First-principles data

We ran r2SCAN+D3(BJ) on neutral titanium on the zirconium site in VTiZr2S8 [#164] (36-atom supercell) and found that its mean outward shift of the defect site's first shell of neighbours is -0.098 Å.
When Pd4BiAs3 [Imm2] is calculated with r2SCAN+SOC, the calculated band gap is 0.00 eV.
When the (11-20) surface of Mg4IrPdIn2 [P-6m2] (11.5 Å film) is calculated with LDA, the work function is 4.05 eV.
We ran r2SCAN on the (10-10) surface of IrF3 [R-3c] (7.1 Å film) and found that its surface energy is 1.64 J/m².
When ScZrZn2 [Fm-3m] is calculated with PET-MAD-S 1.6 (machine-learned potential), the lowest optical phonon at the zone centre (negative if imaginary) is 133.2 cm⁻¹.
We ran AM05 on a sheet of Pt3S2Te4 (remark: doubtful: it includes the strain energy of another functional's geometry) and found that its energy of formation is -0.22 eV per atom.
When substitutional arsenic on the iron site in cubic FeBaO3 [#221] (1/7 substitution) is calculated with r2SCAN, the density of states within about 0.4 eV of the Fermi level is 0.127 states/eV per atom and the net spin moment of the cell is 25 μB.
When a (100)-oriented surface of SnSeTe [#12] (5.8 Å thick film) is calculated with optB86b-vdW (remark: doubtful: it includes the strain energy of another functional's geometry), the surface energy is 0.21 J/m².
When a (100)-oriented surface of Zn3Cd2S2Se3 [#44] (6.0 Å thick film) is calculated with HISS, the electron affinity is 3.51 eV.
We ran HSE06 on a (001)-oriented surface of Ti3Sc [#59] (5.2 Å thick film) (remark: doubtful: it includes the strain energy of another functional's geometry) and found that its surface energy is 1.72 J/m².
When a (110)-oriented surface of InCu8 [#139] (11.0 Å thick film) is calculated with r2SCAN+SOC, the work function is 4.43 eV.
When a neutral Au vacancy in Mg3La3PdAu2 [P31m] (54-atom cell, from the pure elements) is calculated with PET-OMat-S (machine-learned potential), the defect formation energy is 2.24 eV.
We ran LDA on a (001)-oriented slab of Sn4CdSe5 (approximately 15 Å thick, {100} in cubic notation, with sulfur replacing the outermost selenium) and found that its density of states within about 0.2 eV of the Fermi level is 0.151 states/eV per atom.
When neutral nickel on the silicon site (next to 3 Ni, 1 Ru and 6 Si) in Ni2PtRuSi8 [#2] (36-atom supercell) is calculated with HSE06, the density of states within about 0.4 eV of the Fermi level is 0.226 states/eV per atom.
We ran HSE06 on the neutral selenium vacancy (next to 2 Pd and 1 Sn) in SnPd2Te3Se3 [#8] (27-atom supercell) and found that its density of states within about 0.4 eV of the Fermi level is 0.363 states/eV per atom.
We ran r2SCAN+D3(BJ)-ATM on substitutional gold on the silver site (site 2 of 4) in silver metavanadate (AgVO3) [#1] (1/8 substitution) (remark: doubtful: it includes the strain energy of another functional's geometry) and found that its substitution energy is 1.18 eV.
We ran LAK on a neutral C interstitial in Mg5Y [R32] (24-atom cell, Mg-rich) (remark: doubtful: it includes the strain energy of another functional's geometry) and found that its defect formation energy is 0.66 eV.
When a (010)-oriented surface of SnCuPd4 [#12] (8.6 Å thick film) is calculated with BEEF-vdW, the density of states within about 0.2 eV of the Fermi level is 0.423 states/eV per atom.
When a (001)-oriented surface of Ta5Sb4 [#87] (5.3 Å thick film) is calculated with PBEsol, the density of states within about 0.2 eV of the Fermi level is 0.743 states/eV per atom.
When a (111)-oriented surface of Ni6BSn2 [#225] (4.3 Å thick film) is calculated with HSE06 (remark: doubtful: it includes the strain energy of another functional's geometry), the surface energy is 1.49 J/m².
We ran r2SCAN on NbMoCr4 [F-43m] and found that its volume is 13.3 Å³ per atom.
We ran HSE06 on the neutral niobium vacancy (site 1 of 3) in ordered Ta0.375Nb0.625P [#1] (32-atom supercell, referenced to the pure elements) (remark: doubtful: it includes the strain energy of another functional's geometry) and found that its defect formation energy is 5.37 eV.
We ran r2SCAN+SOC on a (110)-oriented surface of Zn3YCa2 [#123] (10.1 Å thick film) and found that its work function is 3.26 eV.
We ran r2SCAN on the neutral zinc vacancy (next to 3 S and 1 Se) in Zn3Mg2S4Se [#8] (30-atom supercell) and found that its mean outward shift of the defect site's first shell of neighbours is -0.071 Å and its largest shift of a host atom is 0.243 Å.
We ran r2SCAN on the neutral cadmium vacancy in a sheet of cadmium iodide (CdI2) (36-atom supercell) and found that its net spin moment of the cell is 2 μB and its largest spin moment on one atom is 0.174 μB.
When AgC2O2 [#14] is calculated with PBEsol, the bulk modulus is 22 GPa.
When a (110)-oriented surface of GaNi2Zr2Sb [#122] (6.3 Å thick film) is calculated with MACE-MPA-0 (machine-learned potential), the surface energy is 1.54 J/m².
We ran rev-vdW-DF2 on diphosphorus trisulfide (P2S3) [#14] and found that its volume is 21.8 Å³ per atom.
When substitutional calcium on the barium site in BaSe2S [#113] (1/8 substitution) is calculated with SCAN+rVV10 (remark: doubtful: it includes the strain energy of another functional's geometry), the substitution energy is 0.95 eV.
When ordered Zr0.5Ti0.5B2 [#191] is calculated with r2SCAN, the density of states within about 0.2 eV of the Fermi level is 0.120 states/eV per atom.
When a neutral native copper interstitial in CuNa5O2Te [#123] (36-atom supercell) is calculated with r2SCAN, the net spin moment of the cell is 1 μB and the largest spin moment on one atom is 0.317 μB.
When a (010)-oriented surface of WCs2O2F4 [#12] (12.3 Å thick film) is calculated with HSE06, the electron affinity is 2.62 eV.